| Crystal | Space group | Theory | Result |
|---|---|---|---|
| tetragonal Br5Cs2SeU | I4mm, #107 | r2SCAN+U | spacing between the uppermost valence band and the next one of like spin 0.00 eV |
| CaPu4O12 | C2/m | r²SCAN | spacing between the uppermost valence band and the next one of like spin 0.00 eV |
| tetragonal Au2CaGeSn | P4/nmm, #129 | r²SCAN | bulk modulus B 78 GPa |
| tetragonal Ba3O7RuSn | I4mm, #107 | r²SCAN | Ru spin moment magnitude (with SOC) 1.14 μ_B; total spin moment M_spin with spin–orbit coupling (SOC) 2.06 μB per formula unit |